Calculated properties

bare amorphous InGaZnO4, N atom (bonded to 2 C and Ti, and to Ga of the surface) of intact adsorbed Ti(NMe2)4, coverage 0.86 per nm²
functional: PBEsol ΔSCF on r²SCAN+rVV10 geometries
remark: its lab check passed, but had no case like this; one small patch, and a learned potential made the glass; at best metastable, as a reacted form is lower
nitrogen 1s ionisation energy referred to the adsorbate-free surface's vacuum level after calibration against a single measured line: 404.14 eV

AlN(101̄0) fully covered with Al–NH₂ and N–H groups (one adsorbate per top-layer Al or N), band of the N-H stretch of weakly hydrogen-bonded NH bonded to three Al (one mode per cell) at the reacting site before the step N-H* + MoO2Cl2 → N-MoO2Cl* + HCl, A_cell = 0.9 nm²
functional: r²SCAN+rVV10
remark: rough for a hydrogen-bonded group
anharmonic wavenumber ν̃_anh (Morse approximation): 3122 cm-1

amorphous In-Ga-Zn oxide (In:Ga:Zn = 5:1:3), O atom (bonded to 2 In and 1 Zn; 2.81 Å from the defect) at interstitial H (charge -1; as H on metal; nearest metals In at 2.0 Å, In at 2.0 Å, Zn at 2.4 Å, Zn at 2.8 Å and In at 3.6 Å)
functional: r2SCAN meta-GGA
remark: such values missed their lab check; a learned potential made the glass; usually not the lowest form at this charge
¹⁷O C_Q: 5.81 MHz
electric field gradient asymmetry parameter: 0.67

O3 adsorbed on a free monolayer of MoS2, coverage 0.72 per nm², intact
functional: r²SCAN+rVV10
remark: at best metastable, as a reacted form is lower in r2SCAN+rVV10
q_ads (Bader, net): -0.11 e
adsorbate-induced shift of the vacuum level: 0.11 eV

the gas-phase reaction NHCl2 → NCl2 + H
functional: CCSD(T)//PBE0-D3(BJ)
remark: not checked against measurements
BDE at 298 K: 334.7 kJ/mol

anatase TiO₂ co-doped with 2 Ta on Ti and 2 N on O sites per 8 formula units, lowest-energy configuration found, relaxed to zero stress, space group P2221, parent anatase axes with a ≤ b, single domain at 0 K and constant strain
functional: r²SCAN+rVV10 with PBEsol's Born charges and ε∞
remark: this method missed its lab check
dielectric constant along b between fields of ±1 MV/cm: 58.9
field-induced polarization along b at 1 MV/cm: 5.13 μC/cm²
energy-storage density W at E = 1 MV/cm (E ∥ b): 2.56 J/cm³

NO on clean Ti(0001), 0.84 intact molecules per nm²
functional: r²SCAN+rVV10
remark: the slab's magnetism is unchecked; the slab's magnetism is probably much exaggerated; at best metastable, as a reacted form is lower in r2SCAN+rVV10
shortest O-Ti bond length between adsorbate and surface: 2.09 Å
shortest N-Ti bond length between adsorbate and surface: 1.93 Å
largest change in N-O bond length on adsorption: 0.277 Å

Ga₂O₃ with an amorphous structure, O atom (bonded to 3 Ga; 3.81 Å from the defect) at interstitial H (charge -1; as a hydroxyl; nearest metals Ga at 2.4 Å, Ga at 2.4 Å, Ga at 2.5 Å, Ga at 2.8 Å and Ga at 3.2 Å)
functional: r2SCAN meta-GGA
remark: such values missed their lab check; a learned potential made the glass; metals trap two of the electrons, and in HSE06 such forms are almost never as stable as charge +1; includes a lasting rearrangement of the glass
¹⁷O C_Q: 5.94 MHz
electric field gradient asymmetry parameter: 0.52

bare CoSi2(111), ending in a Si-Co-Si trilayer, surface Co atom (bonded to 7 Si, and to Zn of the adsorbate; 0.6 Å below the adsorbate-free surface's top heavy atom; one of 2 alike) beside reacted ZnEt2 (split into C2H5Zn (on Co and Si) and C2H5 (on Si)), coverage 0.91 per nm²
functional: r²SCAN ΔSCF on r²SCAN+rVV10 geometries
remark: its lab check passed, but had no case like this; its calibration, in a metal, may not carry over; other products may be lower
Co 2p3/2 core-electron binding energy (CEBE) from E_F on a scale anchored to one measured line: 778.26 eV

gas-phase dissociative ionization e⁻ + Hf(iPr)Cl3 → Hf(iPr)Cl2⁺ (rearranged) + Cl + 2 e⁻
functional: ωB97M-V//ωB97X-D3(BJ)
remark: not checked against measurements
0 K thermochemical threshold energy: 12.02 eV

Lu₂NiSn₆ [Cmmm, no. 65], DFT-r2SCAN optimised structure, a_0 < c_0 < b_0
functional: LAK
specific Sharvin conductance, (111) plane: 0.446 ×10¹⁵ S/m²

a-GaZnO (Ga:Zn = 5:1), O atom (bonded to 1 Ga and 3 Zn; 2.28 Å from the defect) at interstitial H (charge +1; as a hydroxyl; nearest metals Ga at 2.5 Å, Ga at 2.5 Å, Zn at 2.5 Å, Zn at 2.5 Å and Ga at 2.6 Å)
functional: r2SCAN meta-GGA
remark: such values missed their lab check; a learned potential made the glass; includes a lasting rearrangement of the glass
¹⁷O C_Q: -1.95 MHz
electric field gradient asymmetry parameter: 0.77